Calculated properties

r2SCAN+rVV10 predicts that Au3Sn2Sb2 (C2/m) has a width of the photon-energy range with hyperbolic dispersion of 0.00 eV and an average imaginary part of the interband relative permittivity (800–2500 nm) of 48.

r2SCAN gives TiNbMo₆ (Amm2) a width of the photon-energy range with hyperbolic dispersion of 0.00 eV and an average imaginary part of the interband relative permittivity (800–2500 nm) of 45.